Computed values

Sn4S5TeSe2 in Cm by DFT-PBEsol (remark: doubtful: it includes the strain energy of another functional's geometry) -> excess enthalpy over a mechanical mixture of R3m Sn₄S₅Se₃ and R3m Sn₄S₅Te₃ 3.785 meV per atom